{"compound": "Ta3Au", "space_group": "Cmmm", "method": "PBEsol", "DOS within ~0.2 eV of E_F [states/eV per atom]": 0.757, "mean magnitude of the group velocity on the Fermi surface [10⁵ m/s]": 4.085, "direction-averaged Drude plasma frequency [eV]": 5.437, "ρ_0λ averaged over transport directions [10⁻¹⁶ Ω m²]": 9.397}
{"compound": "LaNi2P2", "space_group": "I4/mmm", "method": "optB88-vdW", "remark": "doubtful: it relaxed to a cell whose proportions differ from the given one's by over 8%", "DOS within ~0.2 eV of E_F [states/eV per atom]": 0.613}
{"compound": "ScRhCu2", "space_group": "I4/mmm", "method": "r2SCAN", "DOS within ~0.2 eV of E_F [states/eV per atom]": 0.290, "mean magnitude of the group velocity on the Fermi surface [10⁵ m/s]": 4.867, "direction-averaged Drude plasma frequency [eV]": 3.981, "free-carrier plasma energy in the ab plane [eV]": 3.679, "ħω_p,c [eV]": 4.526, "ρ_0λ averaged over transport directions [10⁻¹⁶ Ω m²]": 19.01}
{"compound": "V3Zn", "space_group": "Pm-3n", "system": "using the V3Au cell parameters", "method": "AM05", "DOS within ~0.2 eV of E_F [states/eV per atom]": 1.705, "spin polarization near the Fermi level [%]": -0.26, "largest on-site spin moment [μ_B]": 0.364}
{"compound": "CaGa2Si2", "space_group": "P-3m1", "method": "r2SCAN+rVV10", "DOS within ~0.2 eV of E_F [states/eV per atom]": 0.152}
{"compound": "NbMo2RuN4", "space_group": "P3m1", "method": "PBEsol", "DOS within ~0.2 eV of E_F [states/eV per atom]": 0.525, "Hill shear modulus [GPa]": 149.4, "polycrystalline Young's modulus (Hill) [GPa]": 386.0, "elastic stiffness coefficient c11 [GPa]": 515.7, "elastic stiffness coefficient c12 [GPa]": 216.0, "elastic stiffness coefficient c13 [GPa]": 177.6}
{"compound": "YCu4Zn2", "space_group": "I4/mmm", "method": "r2SCAN", "DOS within ~0.2 eV of E_F [states/eV per atom]": 0.449}
{"compound": "Ti2WNi", "space_group": "P4/mmm", "method": "LDA", "DOS within ~0.2 eV of E_F [states/eV per atom]": 0.909, "mean magnitude of the group velocity on the Fermi surface [10⁵ m/s]": 3.212}